Calculated properties

Formula & Space group & System & Theory & Remark & Result \\
\hline
amorphous Ru30W45N25 & - & melt-quenched, atoms at rest & LDA + Kubo-Greenwood on PBEsol geometries & the same calculation in r2SCAN missed its lab check on glasses; a learned potential made the glass & ρ(T → 0) 166 μΩ·cm \\
alpha-Al2O3 & R-3c & Ca on Al's site next to Zr on Al's site, charge -1, spin 1/2, about C3 symmetry, nucleus: Ca with 6 O at 2.09 to 2.29 Å, part of the defect, 2.84 Å from the atom with the most spin & DD-PBE0 on HSE06 geometries & - & CQ(⁴³Ca) -4.46 MHz; Voronoi atomic spin population ρ 0.044 electrons \\
amorphous indium gallium zinc oxide with an atomic ratio of In:Ga:Zn = 1:2:1 & - & Zn atom (bonded to 5 O; 2.87 Å from the defect) at an O vacancy holding two H (charge +2; as one H on metal and a hydroxyl; the missing O was bonded to 2 Ga and 1 Zn; nearest metals Ga at 1.6 Å, Zn at 2.7 Å, Ga at 2.8 Å, Ga at 2.8 Å and Ga at 3.1 Å) & HSE06 on r2SCAN geometries & such values missed their lab check; a learned potential made the glass & ⁶⁷Zn NQCC (C_Q) -27.6 MHz \\
gaseous GaCl2(NH2) & - & name: amidodichlorogallium & binary-encounter-Bethe (BEB) theory on G0W0 levels//ωB97X-D3(BJ) & not checked against measurements & total EI cross section (12 eV) 0.154 Å²; total EI cross section (15 eV) 1.70 Å²; total EI cross section (20 eV) 4.51 Å²; total EI cross section (30 eV) 8.22 Å²; total EI cross section (50 eV) 11.2 Å²; total EI cross section (70 eV) 11.8 Å² \\
zinc telluride (ZnTe) & - & Nb_{Zn} defect & DD-RSH-CAM & a charge may not be stable; a further charge may be stable & lowest stable defect charge state -3 e \\
hydroxylated hexagonal La2O3(0001), with 10.0 OH per nm² & - & surface O atom (bonded to 3 La, and to Hf of the adsorbate; 1.0 Å below the adsorbate-free surface's top heavy atom) beside the adsorbed product of the step O-Hf(C5H5)(NMe2)2* + H2O → O-Hf(C5H5)(NMe2)(OH)* + HNMe2 (earlier: HfCp(NMe2)3 binds at O-H and loses NMe2 as HNMe2), coverage 0.83 per nm² & r2SCAN on r2SCAN+rVV10 geometries & one of several forms of this termination; the surface is metastable, as it has a lower form; the product may have lower forms & ground-state partial charge on O from Bader analysis -1.31 e \\
low-cristobalite SiO2(101) (single-silanol coverage: 4.9 nm⁻²) & - & band of the bend of OH bonded to Si (mixed with the Si-O stretch of OH bonded to Si; one mode per cell) at the reacting site before the step O-Hf(OMe)3* → O-HfH(OMe)2* + H2C=O (earlier: Hf(OMe)4 monomer binds at O-H and loses OMe as MeOH), simulation cell of 1.6 nm² & DFT (PBEsol) & not checked against measurements; rough, from few k-points & total in-plane IR intensity per cell (both components added) 170 km/mol \\
otherwise clean GaAs(001)-c(4×4)α & - & reaction PH3(g) + Cl* → PH2* + HCl(g) (exchange with a surface group; the molecule's H atom bonds to the surface group's Cl atom, and the rest of the molecule stays on the surface) at a surface Ga atom, H-capped neighbouring As, middle dimer of the block, lateral cell 1.28 nm² & r2SCAN+rVV10 & - & R(H-Cl) in the transition-state geometry, new bond 1.47 Å; transition-state interatomic distance of the P–H bond broken in the reaction 1.83 Å; transition-state interatomic distance of the Ga–Cl bond broken in the reaction 2.56 Å; lower bound on the imaginary mode frequency at the first-order saddle point 412 cm⁻¹ \\
adsorbate-free Ir(111) surface & - & ordered monolayer of the phosphonic acid C11H25O4P (R-PO(OH)2 → RPO3H* + ½ H2, R = 11-hydroxyundecyl), packing density 5.24 molecules/nm², 1 per supercell & BEEF-vdW on rev-vdW-DF2 geometries & not checked against measurements; a thicker slab probably binds a little more strongly & average reaction energy per adsorbate (uncoated surface and gas as reference, negative = favourable) -1.17 eV \\
B diffusion into the Si-terminated MnP-type RhSi(011) surface & - & lattice setting b < a < c, 1.3 × 10¹⁴ B atoms/cm², initial state the most stable site at depth ≤ 2.15 Å, final state the most stable site at depth 2.15–4.3 Å & RPBE + harmonic transition-state theory on rescaled rev-vdW-DF2 geometries and vibrations & not checked against measurements; metastable, as a structure with a displaced host atom lies lower & decadic logarithm of the 200 °C rate coefficient in s⁻¹ -1.0; decadic logarithm of the 300 °C rate coefficient in s⁻¹ 1.4; decadic logarithm of the 400 °C rate coefficient in s⁻¹ 3.1 \\
rutile GeO2 & P42/mnm & Zn on Ge's site, charge +1, spin 3/2, about C2h symmetry, nucleus: O with 3 Ge at 1.87 to 1.92 Å, 2.54 Å from the atom with the most spin, mean of 4 alike & HSE06 hybrid DFT & - & Np↑ − Np↓ in the atom's PAW sphere 0.029 electrons \\
amorphous indium gallium zinc oxide with an atomic ratio of In:Ga:Zn = 3:2:1 & - & O atom (bonded to 3 In and 1 Zn; 2.89 Å from the defect) at an O vacancy (charge 0; the missing O was bonded to 2 In, 1 Ga and 1 Zn; nearest metals Zn at 1.5 Å, Ga at 1.7 Å, In at 2.2 Å, In at 2.7 Å and In at 3.2 Å) & r2SCAN meta-GGA & not checked against measurements; a learned potential made the glass; with the core hole its sign may differ & initial-state chemical shift of the O 1s binding energy from its mean in the defect-free film 0.51 eV; O 1s binding energy shift in the initial-state approximation, relative to the same atom without the defect 0.10 eV \\